First-principles data

ZnAu2SnS4 (C2/m); HSE; calculated least direct gap: 1.36 eV
PbGdFeTiO6 (Pc), (010) facet; r²SCAN; surface energy: 0.85 J/m²
ZnP2O6 (Cc); HSE; calculated band gap: 6.89 eV
TiSnS4 (P2/m); rev-vdW-DF2; density: 3.87 g/cm³; energy above competing phases: 77 meV/atom; states at Fermi level: 0.18 per eV per atom
Cs3InAs2 (P2_1/c); r2SCAN+rVV10; calculated band gap: 0.98 eV
Zr7N (R-3), spin-orbit: if heavy; linear response in r2SCAN; electron-phonon coupling λ: 0.83
Al2WO6 (P4_2/mnm); HSE; energy of formation: -2.66 eV per atom
GdNbO4 (C2/c); Boltzmann equation in r2SCAN (remark: without scattering by spins); ratio of the best direction's lattice thermal conductivity to the worst's at 300 K by the Boltzmann equation in r2SCAN: 1.34; lattice thermal conductivity in its worst direction at 300 K by the Boltzmann equation in r2SCAN: 3.85 W/(m K); mean lattice thermal conductivity in r2SCAN at 300 K: 4.63 W/(m K)
BSeCl (P6_3mc); r2SCAN+rVV10; net moment: 0.00 μB per atom
Ba2AgO4 (I4/mmm); r2SCANh; volume: 16.0 Å³ per atom
SrFe2O4 (P2_1), temperature: 300; Boltzmann equation in PET-OMat, on a structure that the potential relaxed and DFT didn't; mean lattice thermal conductivity at 300 K by the Boltzmann equation in a learned potential: 1.34 W/(m K); lattice thermal conductivity in its best direction at 300 K by the Boltzmann equation in a learned potential: 1.54 W/(m K); lattice thermal conductivity in its worst direction at 300 K by the Boltzmann equation in a learned potential: 1.14 W/(m K); ratio of the best direction's lattice thermal conductivity to the worst's at 300 K by the Boltzmann equation in a learned potential: 1.36; mean lattice thermal conductivity with one isotope of each element at 300 K by the Boltzmann equation in a learned potential: 1.34 W/(m K); mean width of the phonons, as a share of their frequency, at 300 K by the Boltzmann equation in a learned potential: 4.23 %
alpha-GeSe; HSE06, on the structure from r2SCAN+rVV10, of the electrons alone, at long wavelengths; birefringence in HSE06: 0.215; refractive index in HSE06: 3.506 [measured: refractive index 4.25 (at 589 nm)]